Simulation summary

[r2SCAN + transition-state theory] H interstitial in amorphous In-Sn-Zn-O (In:Sn:Zn = 1:1:1), simulation cell of 150 atoms, sample ID 4 (remark: a learned potential made the glass; not checked against measurements): H/D diffusivity ratio, DH/DD, at 100 °C = 1.1, H/D diffusivity ratio, DH/DD, at 200 °C = 1.1, H/D diffusivity ratio, DH/DD, at 300 °C = 1.1, H/D diffusivity ratio, DH/DD, at 400 °C = 1.2